DFT (r2SCAN) predicts that Ti substituting for Mo (next to 8 Mo and 4 Ru) in Mo5Ru8Co [Cm] (1 in 15) has a density of states within about 0.4 eV of the Fermi level of 0.970 states/eV per atom.
PET-OMat-S (machine-learned potential) gives HfZrTa₂Si₂ [I4mm, no. 107] an elastic constant C44 of 81.23 GPa and a Poisson's ratio (Hill average) of 0.299.
MACE-MPA-0+D3(BJ) (machine-learned potential) predicts that a neutral H interstitial (Hᵢ) in InGa₇Te₂Se₆ [P3m1, no. 156] (vs. pure elements, 48 atoms/cell) has a formation energy of 0.8 eV.
SCAN+rVV10 predicts that Hf incorporated on the Nb sublattice (Hf_Nb) in NbVO₅ [Pnma, no. 62] (1 out of 4) (remark: doubtful: it includes the strain energy of another functional's geometry) has a substitution energy of 0.1 eV.
HSEsol gives the neutral As vacancy (VAs) (site 3 of 3) in La₂AgCu₃As₄ [P4̄m2, no. 115] (30-site supercell) a density of states within about 0.4 eV of the Fermi level of 0.210 states/eV per atom.
hybrid DFT (HSE06) predicts that the (110) surface of elpasolite K₂NaCrF₆ (d_slab = 11.7 Å) has an ionization potential of 6.9 eV.
DFT (LDA) gives the (101̄0) surface of Sc₃AgIn₂ [P3̄m1, no. 164] (d_slab = 4.3 Å) (remark: doubtful: it includes the strain energy of another functional's geometry) a surface energy of 1.5 J/m2.
DFT (r2SCAN) predicts that Au substituting for Ni in TiNiAg [I4mm] (1 in 9) has a lattice constant a of 3.202 Å, a lattice constant c of 8.643 Å, a mean distance from the doped site to its 9 nearest neighbours of 2.734 Å and a change in volume per atom of 2.007 %.
DFT-PBEsol predicts that a neutral Mn vacancy (site 1 of 2) in Mn2CrGeS6 [R3] (30-atom cell) has a density of states within about 0.4 eV of the Fermi level of 0.488 states/eV per atom, a spin polarisation near the Fermi level of -42.43 %, a net spin moment of the cell of 19 μB and a largest spin moment on one atom of 2.439 μB.
BEEF-vdW gives the (100) surface of PuTe₂ [P4/nmm, no. 129] (d_slab = 10.9 Å) a calculated band gap of 0.0 eV.
DFT-PBEsol gives Cu incorporated on the Ni sublattice (CuNi) in MnNiZn₆ [P4/mmm, no. 123] (1 out of 4) a density of states within about 0.4 eV of the Fermi level of 0.386 states/eV per atom, a spin polarisation near the Fermi level of -12.21 % and a largest spin moment on one atom of 2.928 μB.
DFT-PBEsol gives Na₂PtS₂ [Cmc2₁, no. 36] a calculated smallest direct gap of 1.591 eV.
DFT (r2SCAN) gives Ni₂AgCuAl₄ [Pmm2, no. 25] a lattice constant a of 3.785 Å, a lattice constant b of 3.796 Å, a lattice constant c of 7.465 Å, a density of 6.143 g/cm³, a mean distance to the nearest neighbour of 2.498 Å and a mean distance from Ni to its 12 nearest neighbours of 2.618 Å.
hybrid DFT (HSE06) gives the (001) surface of La₂In [Pnma, no. 62] (d_slab = 14.6 Å) a density of states within about 0.2 eV of the Fermi level of 0.880 states/eV per atom.
r2SCAN+rVV10 predicts that the (010) surface of MnFeB₂ [Amm2, no. 38] (d_slab = 7.2 Å) has a work function of 4.4 eV.
r2SCAN+D3(BJ) predicts that the (110) surface of BeGeSb₂ [I4̄2d, no. 122] (d_slab = 8.2 Å) has an ionization potential of 4.8 eV.
hybrid DFT (HSE06) gives the (100) surface of SrGaN [P4/nmm] (5.7 Å film) a calculated smallest direct gap of 1.364 eV.
DFT-PBEsol predicts that Tl₂ZnSiTe₄ [I4̄2m, no. 121] has an elastic constant C33 of 66.75 GPa, an elastic constant C44 of 17.02 GPa, a Poisson's ratio (Hill average) of 0.276, a longitudinal speed of sound in a polycrystal of 2.601 km/s, a transverse speed of sound in a polycrystal of 1.448 km/s and an elastic Debye temperature of 156.0 K.
hybrid DFT (HSE06) gives Li incorporated on the Cu sublattice (LiCu) (site 1 of 2) in kesterite-type Cu₂ZnSnSe₄ (1 out of 8) (remark: doubtful) a calculated widest gap near the Fermi level of 1.018 eV. Experiment gives undoped Cu2ZnSnSe4 (kesterite, I-4) a band gap of 1.0 eV (approximate value).
MS-B86bl predicts that the (100) surface of PdPtGe [P4/nmm, no. 129] (d_slab = 9.6 Å) has a calculated band gap of 0.0 eV.
r2SCAN+D3(BJ) gives the neutral Zr vacancy (VZr) (site 2 of 2) in a sheet of Zr₃TaSe₈ (36-site supercell) a density of states within about 0.4 eV of the Fermi level of 0.297 states/eV per atom.
DFT-PBEsol predicts that the (010) surface of RbBeCl₃ [Cmc2₁, no. 36] (d_slab = 6.9 Å) has an ionization potential of 6.7 eV.
hybrid DFT (HSE06) gives Cu incorporated on the Ag sublattice (CuAg) in AgP₃O₈ [C2/m, no. 12] (1 out of 4) a calculated widest gap near the Fermi level of 4.010 eV and a calculated gap between filled and empty levels of 4.010 eV.
DFT (LDA) gives the (11-20) surface of HfPdNiAl [P-6m2] (6.2 Å film) a work function of 4.3 eV.